Computed values

- Co3Si7 (space group Im-3m), Ga substituting for Si (4-fold site), 1 in 28: r2SCAN meta-GGA (remark: doubtful) substitution energy -0.18 eV
- Sn3PtS3Se5 (space group P3m1), In-for-Sn substitution (site 2 of 3), sublattice concentration 1/9: SevenNet-l3i5 (machine-learned potential) (remark: doubtful: it includes the strain energy of another functional's geometry) substitution energy -0.01 eV
- YSI, Br-for-S substitution in a sheet, sublattice concentration 1/12: r²SCAN+D3(BJ)-ATM+SOC (remark: doubtful: it includes the strain energy of another functional's geometry) substitution energy 1.63 eV
- HfTi7N8 (space group C2/m), V substituting for Ti (site 4 of 4), 1 in 21: r2SCAN meta-GGA substitution energy 1.56 eV